Calculated properties

r²SCAN ΔSCF on r²SCAN+rVV10 geometries predicts that an Al atom (bonded to O and 2 C, and to As of the surface) of intact adsorbed AlMe2(OiPr) on bare, unpassivated (110) GaAs (coverage = 0.74/nm2) (remark: its lab check passed, but had no case like this; its calibration, in a metal, may not carry over) has a core-level Al 2p3/2 binding energy (from the vacuum level of the adsorbate-free surface, calibrated to one measured line) of 78.08 eV.
RPBE ΔSCF on r²SCAN+rVV10 geometries gives a surface Al atom (bonded to 9 Al, and to Pt of the adsorbate; 0.2 Å above the adsorbate-free surface's top heavy atom) beside reacted Pt(MeCp)Me3 (split into C3H9Pt (on Al) and C6H7 (on Al)) on clean (111) surface of aluminum (coverage = 0.91/nm2) (remark: its lab check passed, but had no case like this; other products may be lower) a core-level Al 2p3/2 binding energy (from the Fermi level, calibrated to one measured line) of 73.11 eV and a core-level Al 2p3/2 binding-energy shift (relative to the substrate's own line) of 0.47 eV.
r²SCAN ΔSCF on r²SCAN+rVV10 geometries predicts that an Al atom (in C4H10Al; bonded to 2 C, and to 2 O of the surface) of the adsorbed product of the step O-H* + AlEt3 → O-AlEt2* + C2H6 on amorphous Ta2O5 with 4.7 OH per nm² (coverage 0.79 per nm²) (remark: its lab check passed, but had no case like this; one small patch, and a learned potential made the glass; the surface is metastable, as it has a lower form; its calibration, in a metal, may not carry over; the product may have lower forms) has a core-level Al 2p3/2 binding energy (from the vacuum level of the adsorbate-free surface, calibrated to one measured line) of 77.03 eV.
r²SCAN ΔSCF on r²SCAN+rVV10 geometries gives an Al atom (bonded to 3 C, and to O of the surface) of intact adsorbed AlEt3 on bare, unpassivated (100) MgO (coverage = 0.71/nm2) (remark: its lab check passed, but had no case like this; its calibration, in a metal, may not carry over) a core-level Al 2p3/2 binding energy (from the vacuum level of the adsorbate-free surface, calibrated to one measured line) of 76.61 eV.
HSE06 ΔSCF on r²SCAN+rVV10 geometries gives a surface Al atom (bonded to H and 3 N; 0.1 Å above the adsorbate-free surface's top heavy atom; one of 2 alike) beside reacted trisilylamine (split into H7NSi3 (on N) and 2 × H (on Al)) on bare AlN(10-10) (coverage 1.08 per nm²) (remark: its lab check passed, but had no case like this; its calibration, in a metal, may not carry over; other products may be lower) a core-level Al 2p3/2 binding energy (from the vacuum level of the adsorbate-free surface, calibrated to one measured line) of 77.79 eV.
RPBE ΔSCF on r²SCAN+rVV10 geometries predicts that an Al atom (bonded to 4 W of the surface) of the adsorbed product of the step AlMe* → Al* + Me* (earlier: AlMe3 monomer dissociates at its bond to Me, then the fragment gives Me to the face) on clean (110) surface of tungsten (coverage = 0.88/nm2) (remark: its lab check passed, but had no case like this; its calibration, in a metal, may not carry over; the product may have lower forms) has a core-level Al 2p3/2 binding energy (from the Fermi level, calibrated to one measured line) of 71.70 eV.
r²SCAN ΔSCF on r²SCAN+rVV10 geometries predicts that an Al atom (bonded to 3 C, and to O of the surface) of intact adsorbed AlMe3 on bare monoclinic HfO2(001) (coverage 0.95 per nm²) (remark: its lab check passed, but had no case like this; the surface is metastable, as it has a lower form; its calibration, in a metal, may not carry over; at best metastable, as a reacted form is lower) has a core-level Al 2p3/2 binding energy (from the vacuum level of the adsorbate-free surface, calibrated to one measured line) of 78.22 eV.
HSE06 ΔSCF on r²SCAN+rVV10 geometries gives an Al atom (bonded to 3 Cl, and to 2 O of the surface) of intact adsorbed AlCl3 on hydroxylated monoclinic ZrO2(-111), with 4.5 bridging OH per nm² (coverage 0.75 per nm²) (remark: its lab check passed, but had no case like this; its calibration, in a metal, may not carry over; a bond of the surface opens) a core-level Al 2p3/2 binding energy (from the vacuum level of the adsorbate-free surface, calibrated to one measured line) of 79.27 eV.